DFT results

crystal; space group; experiment; theory; density ρ [g/cm^3]; formation energy with respect to competing phases [meV atom⁻¹]; cohesion energy [eV per atom]
LiMnP; Pnma; LiMnP (LiMnP type, P4/nmm): density = 3.05 g/cm³ (measured density); r2SCAN+rVV10; 3.41; 16; 3.62